Simulation summary

[r2SCAN] La2Ni in Pnma, (011) surface, no spin: work function = 2.61 eV
[HSE06] MnAl15W8O48 in C2 (remark: the magnetic order is undecided): magnetic moment = 0.06 μB per atom
[r2SCAN] (131) BaCuSn2 surface in Cmcm: surface energy = 0.58 J/m²
[HSE06] Cu2ZnGeTe3S in Cm: calculated least direct gap = 0.72 eV, calculated band gap with spin-orbit coupling = 0.49 eV, density = 5.62 g/cm³, energy above competing phases = 43 meV/atom
[HSE06] CuMgVO4 in Cmcm: calculated least direct gap = 2.83 eV
[r2SCAN] ScSi3 in Cmcm, (130) surface: work function = 4.39 eV
[r2SCAN] Sc3C4 in P4/mnc, interstitial S atom (S_{i}): binding energy of one added S atom = -1.70 eV, volume that one added S atom takes up = 20.9 Å³, change of the cell's net moment with one S atom added = 0.00 μB
[r2SCAN] Eu3CdO in Pm-3m: magnetic moment = 4.51 μB per atom
[r2SCAN] Ba2MoN3 in Cmce, (010) surface: adsorption energy of O by r2SCAN = -1.38 eV
[RPBE] (210) TiPtSi surface in Pnma: adsorption energy of O by RPBE = -1.628 eV
[HSE06] NaTbO2 in I41/amd (remark: 4f levels left out): calculated band gap = 5.65 eV
[r2SCAN] Y15VSe16S16 in P1: bulk modulus = 47 GPa
[HSE06+D3] DyBiSe3 in R3m (remark: 4f levels left out): calculated least direct gap = 1.43 eV
[HSE06] orthorhombic calcium metatantalate, elements: metals: energy of the cheapest swap of two unlike atoms = 3.93 eV
[r²SCANh] vanadium dioxide(B) in C2/m (remark: the magnetic order is undecided): largest atomic moment = 0.86 μB, magnetisation = 0.34 T
[r²SCAN+rVV10] Ga2SeS in P-3m1, (0001) surface: semilocal electron affinity = 3.96 eV, semilocal ionisation energy = 5.68 eV
[r2SCAN] (100) In3SeS3 surface in I-43m (remark: on (100), O next to In, H to Se): barrier to splitting adsorbed H2O in r2SCAN = 0.84 eV, barrier to splitting gaseous H2O in r2SCAN = 0.35 eV, energy of H2O's fragments side by side in r2SCAN = 0.10 eV, transition-state energy for splitting H2O in r2SCAN = 0.345 eV
[PBEsol] LiTb16P15 in Im-3m: density = 6.98 g/cm³, energy above competing phases = 24 meV/atom, states at Fermi level = 0.21 per eV per atom
[a hydrogen-like model (on r²SCAN's band mass)] Cu2HgSnS4 in I-42m, interstitial Ag atom (Ag_{i}) (remark: a hydrogen-like estimate): defect's donor level, below the conduction-band bottom = 0.00 eV, defect's deepest level, from the nearer band edge = 0.00 eV
[HSE06] cesium zinc phosphate in Pna21: calculated band gap = 6.06 eV
[r²SCAN+rVV10] (01-12) Mg5Ta3N8 surface in R-3m: surface energy = 1.52 J/m²
[r²SCAN+rVV10] CrSeCl in Pmmn: calculated least direct gap = 0.70 eV
[HSE06] double perovskite Ca2FeMoO6: calculated band gap = 0.45 eV
[r2SCAN] K4SnO4 in P-1, (101) surface: surface energy = 0.36 J/m²